At the DFT (PBEsol) level, a neutral silicon vacancy (site 8 of 11) in SnSi11 [Pm, no. 6] (cell size N_atoms = 24) (remark: doubtful) shows a net spin magnetisation per cell of 0.241 μ_B and a largest atomic spin magnetic moment of 0.026 μ_B. According to HSE06 hybrid DFT, a neutral interstitial copper atom in ZrMgSi2O7 [C2, no. 5] (cell size N_atoms = 33) has a theoretical largest gap near EF of 3.205 eV, a theoretical HOMO-LUMO energy gap ΔEHL of 1.237 eV, a net spin magnetisation per cell of 1 μ_B and a largest atomic spin magnetic moment of 0.675 μ_B. At the r2SCAN meta-GGA level, a neutral manganese vacancy in PdMnP [P4/nmm, no. 129] (cell size N_atoms = 24) shows an average outward breathing displacement of the defect's nearest neighbours of -0.042 Å and a largest atomic shift in the host crystal of 0.075 Å. According to HSE06 hybrid DFT, substitutional titanium on the tantalum site (site 1 of 4) in ordered Ta1.6Nb0.4C [P-1, no. 2] (1/16 substitution) has a density of states N(E) averaged over approximately EF ± 0.4 eV of 0.193 states/eV per atom.